DFT results

| Formula | Space group | Functional | Result |
|---|---|---|---|
| tetragonal Cs2 F4 Hg1 | I4/mmm | r²SCAN+rVV10 | volume 22 Å³ per atom |
| hexagonal Co6 Ir1 Pd1 | P6̄m2 | r2SCAN meta-GGA | largest atomic moment 2.03 μB; magnetisation 1.52 T; size of the spin polarisation at Fermi level 65 %; lead of parallel spins over the best other order 61 meV per magnetic atom |
| YPtAl | P-62m | r2SCAN meta-GGA | formation energy -1.2 eV per atom |
| hexagonal Mn1 Zn3 | P6₃/mmc | r2SCAN meta-GGA | density 7.50 g/cm³; energy above competing phases -21 meV/atom; cohesive energy 2.01 eV/atom; states at Fermi level 0.39 per eV per atom |
| triclinic Ag1 Br6 Pt1 Rb2 | P1̄ | HSEsol | theoretical least direct gap 1.03 eV; density 5.32 g/cm³; energy above competing phases 67 meV/atom |
| orthorhombic Cr1 Fe2 Ge2 Sb1 | Amm2 | r2SCAN meta-GGA | formation energy 0.1 eV per atom |
| tetragonal Cu1 O2 Zn1 | P4₂/mmc | constrained RPA (on r²SCAN's bands without spin) | ratio of the cost of moving an electron between two ions to its orbitals' spread by hopping 2.45; ratio U/W of the frontier d bands by constrained RPA 2.45; repulsion U in the frontier d bands by constrained RPA 3.1 eV |
| tetragonal Co1 La1 O4 Sr1 | P4/nmm | r²SCAN+U | net magnetic moment 0.0 μB per atom |
| VReBr6 | P31m | r²SCAN+U+rVV10 | density 5.28 g/cm³ |
| cubic Cl5 Hg1 Rb3 | Fm3̄m | r²SCAN+rVV10 | density 2.95 g/cm³; energy above competing phases 111 meV/atom; cohesive energy 2.82 eV/atom |
| rhombohedral Ag4 As2 Sr1 | R3̄m | DFT (PBE) | density 7.41 g/cm³; energy above competing phases 22 meV/atom; cohesive energy 2.84 eV/atom; states at Fermi level 0.10 per eV per atom |
| tetragonal B1 Ti1 W1 | P4₂/mcm | a learned potential, which relaxed it where DFT didn't | volume, as a learned potential alone relaxes it 12.17 Å³ per atom; formation energy, as a learned potential alone relaxes it -0.446 eV per atom; energy above rivals, as a learned potential alone relaxes it 119 meV per atom |
| MnSnO2 | Cc | r²SCAN+U | largest altermagnetic splitting 0.38 eV; mean altermagnetic splitting 0.096 eV; lead of the best altermagnetic order over the best other 21.4 meV per magnetic atom |
| orthorhombic Se3 Ta1 Tl1 | Cmc2₁ | HSEsol | density 7.85 g/cm³ |
| orthorhombic C1 F1 La1 N2 | Cmcm | HSE06 hybrid DFT | theoretical band gap 4.0 eV |
| Th2N2Po | I4/mmm | HSE06 hybrid DFT | theoretical least direct gap 2.05 eV |